Computed values

Within r²SCAN, N2OSiTi in Cc is found to have a ⟨d_NN⟩ (Ti site, 4-fold coordination) of 1.890 Å. HfO4Ti in P-4m2 (at the lattice parameters of HfZrO4) was studied in PBEsol, where its ⟨d_NN⟩ (Ti site, 4-fold coordination) equals 1.978 Å. Within PBEsol, C3O8Ti in C2 is found to have a ⟨d_NN⟩ (Ti site, 4-fold coordination) of 1.870 Å. GeO6Ti2 in C2 was studied in PBE, where its ⟨d_NN⟩ (Ti site, 4-fold coordination) equals 1.818 Å. O6Si2Ti in C2 was studied in PBE, where its ⟨d_NN⟩ (Ti site, 4-fold coordination) equals 1.817 Å. Within r²SCAN, GeMg2O6Ti in Cc is found to have a ⟨d_NN⟩ (Ti site, 4-fold coordination) of 1.817 Å. Within PBEsol, HfS2Se2Ti in C2 is found to have a ⟨d_NN⟩ (Ti site, 4-fold coordination) of 2.321 Å. O4SiTi in P2_1 was studied in r²SCAN, where its ⟨d_NN⟩ (Ti site, 4-fold coordination) equals 1.801 Å. Within PBEsol, O2Ti in C2 is found to have a ⟨d_NN⟩ (Ti site, 4-fold coordination) of 1.814 Å.